Computed values

WN2 (Fd-3m), Nb on W's site
functional: HSE06
acceptor level (0/1-) above Ev: 0.22 eV
acceptor level (0/1-) below Ec: 1.15 eV

ZnRh2Se4 (Fd-3m), substitutional manganese on the rhodium site
functional: r²SCAN with HSE06 band edges
acceptor level (0/1-) above Ev: 0.90 eV
acceptor level (0/1-) below Ec: 0.43 eV

Ga2AlSb3 (I-4m2), antimony-on-aluminum antisite defect
functional: HSE06
double donor level (2+/1+) above Ev: 0.43 eV
double donor level (2+/1+) below Ec: 0.75 eV
donor level (1+/0) above Ev: 0.87 eV
donor level (1+/0) below Ec: 0.31 eV

Ag2CdSnSeS3 (Cm), substitutional fluorine on the sulfur site, 2a (0.86, 0, 0.72)
functional: DD-RSH-CAM
transition level (1+/1-) above Ev: 1.35 eV
transition level (1+/1-) below Ec: 0.14 eV

SrY2Si3O10 (P-1), silicon vacancy, lattice site 2i, frac. coords [0.17, 0.23, 0.04]
functional: HSE06
triple donor level (3+/2+) above Ev: 0.17 eV

Li2Ba2SbAs (P-6m2), Sb vacancy
functional: DD-RSH-CAM
remark: further charges may be stable
double donor level (2+/1+) above Ev: 0.49 eV
double donor level (2+/1+) below Ec: 0.96 eV
donor level (1+/0) above Ev: 1.43 eV
donor level (1+/0) below Ec: 0.01 eV

pyrochlore Y2Ge2O7 (Fd-3m), Fe on Y's site
functional: r²SCAN with HSE06 band edges
donor level (1+/0) above Ev: 0.92 eV

IrSbAs (P2_1/c), substitutional selenium on the arsenic site
functional: HSE06
remark: further charges may be stable
transition level (1+/1-) above Ev: 0.82 eV
transition level (1+/1-) below Ec: 0.46 eV

YMoB4 (Pbam), yttrium vacancy
functional: HSE06
triple acceptor level (2-/3-) above Ev: 0.40 eV
triple acceptor level (2-/3-) below Ec: 0.12 eV

TlDySe2 (R-3m), selenium vacancy
functional: HSE06
remark: further charges may be stable; 4f levels left out
double donor level (2+/1+) above Ev: 0.63 eV
double donor level (2+/1+) below Ec: 1.07 eV
donor level (1+/0) above Ev: 0.88 eV
donor level (1+/0) below Ec: 0.82 eV

beta-Ga2O3, vacancy–tin defect pair (V(O)–Sn(Ga))
functional: HSE06
remark: at or just beyond a band edge in HSE06
transition level (1+/1-) above Ev: 4.29 eV
transition level (1+/1-) below Ec: -0.09 eV

diamond-cubic Ge, indium–gallium defect pair (In(Ge)–Ga(Ge))
functional: HSE06
acceptor level (0/1-) above Ev: 0.14 eV
acceptor level (0/1-) below Ec: 0.61 eV
double acceptor level (1-/2-) above Ev: 0.38 eV
double acceptor level (1-/2-) below Ec: 0.36 eV

C (Fd-3m), As on C's site next to As on C's site
functional: HSE06
remark: As_C–As_C(0) is lower with its parts further apart; As_C–As_C(-2) is lower with its parts further apart
transition level (0/2-) above Ev: 4.54 eV
transition level (0/2-) below Ec: 0.77 eV

Ga3AlN4 (P-43m), nitrogen self-interstitial
functional: r²SCAN with HSE06 band edges
remark: further charges may be stable
triple donor level (3+/2+) above Ev: 0.05 eV
triple donor level (3+/2+) below Ec: 3.58 eV
double donor level (2+/1+) above Ev: 0.58 eV

GaAlN2 (Pmc2_1), aluminum self-interstitial
functional: HSE06
transition level (3+/1+) above Ev: 2.64 eV
transition level (3+/1+) below Ec: 1.74 eV
donor level (1+/0) above Ev: 3.86 eV
donor level (1+/0) below Ec: 0.51 eV
acceptor level (0/1-) above Ev: 4.04 eV
acceptor level (0/1-) below Ec: 0.34 eV

GaSb-I, nickel interstitial defect
functional: HSE06
remark: further charges may be stable
donor level (1+/0) above Ev: 0.30 eV
donor level (1+/0) below Ec: 0.58 eV